First-principles data

r2SCAN+rVV10 gives SrCa2P in R-3m a formation energy from the elements of -0.7 eV per atom.

DFT-r2SCAN predicts that LaUS3 in No. 62 has a formation energy from the elements of -2.2 eV per atom.

DFT-r2SCAN predicts that YPdGa6 in No. 123 has a formation energy from the elements of -0.5 eV per atom.

r2SCAN+rVV10 gives Cu2GaTe3 in No. 9 a formation energy from the elements of -0.2 eV per atom.

r2SCAN+rVV10 gives K2Zr(C2O4)3·2H2O in No. 15 a formation energy from the elements of -1.6 eV per atom.

DFT-r2SCAN gives Ba5La in P2/m a formation energy from the elements of 0.1 eV per atom.

DFT-r2SCAN predicts that Y3Mg3PdCu2 in No. 189 has a formation energy from the elements of -0.4 eV per atom.

DFT-r2SCAN gives Sc2HgTl in No. 225 a formation energy from the elements of -0.4 eV per atom.

DFT-r2SCAN predicts that CaBiO3 in No. 62 has a formation energy from the elements of -1.9 eV per atom.

DFT-r2SCAN gives K2BaPuO6 in No. 14 a formation energy from the elements of -2.3 eV per atom.

DFT-r2SCAN predicts that Y2RhAgAl4 in No. 38 has a formation energy from the elements of -0.7 eV per atom.

DFT-r2SCAN predicts that Y6Cu2In in No. 71 has a formation energy from the elements of -0.3 eV per atom.

r2SCAN+rVV10 predicts that C10H12N8O4 in No. 15 has a formation energy from the elements of -0.3 eV per atom.

r2SCAN+rVV10 gives TiVBi in No. 139 a formation energy from the elements of -0.1 eV per atom.

DFT-r2SCAN predicts that La3Pd4Ga2 in No. 12 has a formation energy from the elements of -0.8 eV per atom.

DFT-r2SCAN gives Y3Au2In9 in No. 71 a formation energy from the elements of -0.5 eV per atom.